cubic Sr7Ca intermetallic [#225]
functional: BLYP
calculated Eg: 0.0 eV

tetragonal CuCoAl2 intermetallic [#123], (110) face, 6.0 Å thin film
functional: DFT (LDA)
N(E) within ~0.2 eV of EF: 0.559 states/eV per atom

rhombohedral AgSnSe2 (silver tin selenide) [#166], neutral antisite selenium on the tin sublattice, 28-atom simulation cell
functional: DFT-PBEsol
N(E) within ~0.4 eV of EF: 0.290 states/eV per atom

tetragonal AgCoAl intermetallic [#107], neutral missing silver atom, pure-element reservoirs, 27-atom supercell
functional: DFT-r2SCAN
remark: doubtful: it includes the strain energy of another functional's geometry
E_form: 1.1 eV